First-principles data

compound  symmetry  system  theory  remark  isotropic HFCC for ¹³C [MHz]  ¹³C anisotropic hyperfine parameter b (A∥ = a + 2b) [MHz]  atomic spin population (Voronoi partitioning) [electrons]
4H-SiC  P63mc  F on C's site next to Ti on Si's site, 4H polytype, charge 0, spin 1/2, on the hexagonal site of Si and the quasi-cubic site of C, about Cs symmetry, nucleus: C with 4 Si at 1.89 to 1.93 Å, 3.48 Å from the atom with the most spin, mean of 2 alike  DD-PBE0 on HSE06 geometries  -  27.2  2.86  0.035
C  Fd-3m  Al on C's site next to B on C's site, charge +1, spin 1/2, about Cs symmetry, nucleus: C with 4 C at 1.50 to 1.55 Å, 1.5 Å from the atom with the most spin  PBEsol on HSE06 geometries  probably depends on the cell's size  -4.59  2.05  0.012